Within LC-ωPBE-D3(BJ)/SMD//B3LYP-D4, the aqueous cleavage of the Si-N bond of Si(NHSiH3)2(NH2)-NHSiH3 (a cluster model of silicon nitride) by water (helped by H3PO4) (3 further explicit waters, etchant at 1 mol/L, associative path) (remark: this method missed its lab check) is found to have a reactant-complex free energy at 25 °C, referenced to the free reactants of -4.2 kJ/mol, a ΔG‡(TS1) vs. separated reactants (Si–O formation, 25 °C) of 30.9 kJ/mol, a G(first intermediate, adduct) − G(separated reactants) at 25 °C of 12.6 kJ/mol, a G_rel of the 2nd TS (2 H transfers, T = 25 °C, zero at isolated reactants) of 18.8 kJ/mol, a free energy of intermediate 2 (an adduct) with respect to the isolated reactants at 25 °C of -16.1 kJ/mol and a TS3 free energy vs. free reactants (Si-N bond rupture, 25 °C) of -7.8 kJ/mol.